First-principles data

compound & case & functional & remark & TS energy shift, covered minus clean surface, gas-referenced [eV] \\
\hline
splitting of surface-bound SiH$_2$Cl$_2$ into adsorbed SiHCl$_2$ and one hydrogen adatom on the silicon-terminated (110) face of Mo$_3$Si precovered with 7.4 bromine atoms per square nanometer & 1.35 nm² cell & rev-vdW-DF2 & this method missed its lab check on clean surfaces' barriers; the saddle has no imaginary mode on a rigid slab; the layer rearranges into a higher form than its reference, and a lower one may exist; it binds differently on the clean surface & 2.18 \\
reaction MoH2Cp2* → MoHCp2* + H* on Mo(110) precovered with 1.1 (Cp) per nm² & 1.75 nm² cell & optB88-vdW//rev-vdW-DF2 & the same calculation in rev-vdW-DF2 missed its lab check on clean surfaces' barriers & 0.30 \\
dissociation of Co(CH$_2$CHCH$_2$)(CO)$_3$* into Co(CH$_2$CHCH)(CO)$_3$* and H* on the Si-terminated CoSi$_2$(111) surface precovered with 16.1 Si atoms/nm² & 1.49 nm² cell & RPBE//rev-vdW-DF2 & the barrier may be too low, as DFT didn't follow the whole path; it binds differently on the clean surface & -0.43 \\
reaction Ru(dmpd)2* → Ru(dmpd)* + dmpd* on Ru(10-15) precovered with 5.9 O per nm² & 1.69 nm² cell, dmpd: 2,4-dimethylpentadienyl & RPBE//rev-vdW-DF2 & the layer rearranges into a higher form than its reference, and a lower one may exist; the search may have missed a lower arrangement of the layer; only an estimate, as no saddle converged; it binds differently on the clean surface; DFT didn't follow the whole path; the clean surface's value is doubtful; the top lies below the separated reactants or products & 2.26 \\